Q: What does SCAN give for NaK2I3 (P-3m1) (remark: doubtful: it includes the strain energy of another functional's geometry)?
A: The formation energy per atom is -1.7 eV per atom.

Q: What does rVV10 give for Sr2ZnI6 (C2/m)?
A: The formation energy per atom is -1.6 eV per atom.

Task: estimate the DFT (PBEsol) result for Zr4AlN3 (Pm-3m).
Answer: formation energy per atom -1.0 eV per atom

Q: What does SCAN give for half-Heusler TiIrAs (F-43m)?
A: The formation energy per atom is -1.1 eV per atom.